DFT results

triclinic LuCuO3 in P-1, No. 2
functional: r2SCAN+U
calculated band gap: 0.38 eV

triclinic Ag2Zn3O4 in P1, No. 1
functional: DFT-r2SCAN
net moment: 0.00 μB per atom

Cr2IrSe5 in C2/m
functional: r2SCAN+rVV10
energy of formation: -0.61 eV per atom

tetragonal YTh2O2Se3 in I4/mmm, No. 139
functional: DFT-r2SCAN
net moment: 0.00 μB per atom

triclinic Y2TaTe5 in P-1, No. 2
functional: r2SCAN+rVV10
volume: 32.4 Å³ per atom

rhombohedral GeSi2N4 in R-3m, No. 166
functional: DFT-r2SCAN
energy of formation: -0.79 eV per atom

hexagonal BaFe4O7 in P6_3/m, No. 176
functional: DFT-r2SCAN
largest atomic moment: 3.80 μB
magnetisation: 0.00 T
lead of parallel spins over the best other order: -411.3 meV per magnetic atom

HfMoO4 in P21/c
functional: r2SCAN+U
calculated band gap: 0.00 eV